Calculated properties

PBEsol gives AlScO₃ (C2/m, no. 12) a mean distance between the aluminum site and the 4 closest atoms of 1.787 Å. GFN1-xTB (tight binding) gives ordered Si₀.₃₇₅Ge₀.₆₂₅ (Cm, no. 8) (+1.5% biaxial strain in (001), no Poisson relaxation) (remark: doubtful: the gap is so narrow that the bands may be crossed or inverted) a theoretical band-gap energy of 0.11 eV. PBEsol predicts that Cu2InAlO4 (P-3m1) (remark: doubtful) has a relative permittivity εr (electronic contribution, averaged over directions) of 5.553. PBE predicts that ordered GaP₀.₂As₀.₈ (R3m, no. 160) (+1% equibiaxial strain in (0001)) has a theoretical minimum direct band gap of 0.258 eV. Experimentally, unstrained GaP0.2As0.8 (alloy, F-43m) has a band gap of 1.65 eV (300 K, direct, electroreflectance). PBE predicts that Cu₄NCl (P4̄3m, no. 215) has a theoretical band-gap energy of 0.95 eV. r²SCAN gives ordered Na₁.₅Li₀.₅O (Pn3̄m, no. 224) a V/N of 12.6 Å3/atom. PBE predicts that Li2CdSiS4 (I-4) has a lowest Γ-point phonon frequency excluding acoustic modes (imaginary reported as negative) of 87.82 cm-1 and a relative permittivity εr (electronic contribution, averaged over directions) of 4.625. PBE+U predicts that GdNi9Si2 (I41/amd) has a V/N of 12.3 Å3/atom.